Simulation summary

compound  symmetry  case  theory  remark  result
AlN  -  substitutional chlorine impurity at the nitrogen site (Cl_N), net spin 0 μB at charge +2 and 1 μB at charge +1  DD-r2SCAN  such values missed their lab check  vertical excitation energy from the defect level to the CBM, initial charge state +1 2.95 eV; vertical optical emission energy, defect to valence band, charge +1 before capture 3.70 eV
monoclinic HfO2  P21/c  In on Hf's site next to Lu on Hf's site, net spin 1 μB at charge -1 and 0 μB at charge -2, in a metastable form at charge -2  HSE06  one charge is never the lowest (negative U); the pair isn't bound at some charges; the host also self-traps holes; such energies were too low in their lab check  Franck-Condon photoionization energy for hole release from charge -1 2.24 eV
ordered Hf₀.₅Zr₀.₅O₂  Pc, monoclinic  substitutional tantalum impurity at the hafnium site (Ta_Hf), net spin 2 μB at charge -1 and 1 μB at charge -2  HSE06  one charge is never the lowest (negative U); such energies were too low in their lab check  vertical excitation energy from the defect level to the CBM, initial charge state -2 1.96 eV
anatase (TiO₂)  -  substitutional iron impurity at the titanium site (Fe_Ti), net spin 4 μB at charge +2 and 3 μB at charge +1  r²SCAN  the same atoms are lower as another defect; the spin is unsure; the host also self-traps holes; such energies were too low in their lab check  Franck-Condon photoionization energy for hole release from charge +2 1.00 eV
C-type Y₂O₃  -  substitutional hafnium impurity at the yttrium site (Hf_Y), on the Y site with 6 O neighbours at a mean 2.28 Å, net spin 0 μB at charge +1 and 1 μB at charge 0, in a metastable form at charge +1  DD-r2SCAN  such values missed their lab check  vertical excitation energy from the defect level to the CBM, initial charge state 0 2.32 eV
GaN  -  tantalum interstitial (Taᵢ), net spin 1 μB at charge +2 and 0 μB at charge +1, in a metastable form at charge +1  HISS  the same atoms are lower as another defect; a lower electronic state was found; such values missed their lab check  vertical excitation energy from the defect level to the CBM, initial charge state +1 1.07 eV; vertical optical emission energy, defect to valence band, charge +1 before capture 2.99 eV
β-Ga2O3  C2/m  interstitial O, net spin 1 μB at charge +1 and 0 μB at charge 0  HSE06  the host also self-traps holes; such energies were too low in their lab check  Franck-Condon photoionization energy for hole release from charge +1 3.22 eV
monoclinic ZrO2  P21/c  Mn on Zr's site, net spin 4 μB at charge +1 and 3 μB at charge 0  HSE06  the spin is unsure; the host also self-traps holes; such energies were too low in their lab check  Franck-Condon photoionization energy for hole release from charge +1 1.83 eV
alpha-Al2O3  R-3c  Ga on Al's site next to interstitial H, net spin 0 μB at charge -1 and 1 μB at charge -2  HSE06  such energies were too low in their lab check  vertical excitation energy from the defect level to the CBM, initial charge state -2 1.96 eV; vertical optical emission energy, defect to valence band, charge -2 before capture 6.15 eV
InGaZnO4  P2/m  interstitial O next to interstitial O, with its cations ordered, net spin 1 μB at charge -1 and 0 μB at charge -2  HISS  one charge is never the lowest (negative U); the pair isn't bound at some charges; such values missed their lab check  vertical excitation energy from the defect level to the CBM, initial charge state -2 2.84 eV; vertical optical emission energy, defect to valence band, charge -2 before capture 1.20 eV; Franck-Condon photoionization energy for hole release from charge -1 4.04 eV
bixbyite In₂O₃  -  substitutional tellurium impurity at the oxygen site (Te_O), net spin 1 μB at charge +5 and 0 μB at charge +4  HISS  one charge is never the lowest (negative U); it has rearranged away from the named sites; an unsure charge correction; the host also self-traps holes; such values missed their lab check  Franck-Condon photoionization energy for hole release from charge +5 2.03 eV
hexagonal La₂O₃  -  substitutional fluorine impurity at the oxygen site (F_O), on the O site with 6 La neighbours at a mean 2.73 Å, net spin 1 μB at charge 0 and 0 μB at charge -1, in a metastable form at charge -1  r²SCAN  one charge would lose its carrier to a band; such energies were too low in their lab check  vertical excitation energy from the defect level to the CBM, initial charge state -1 0.50 eV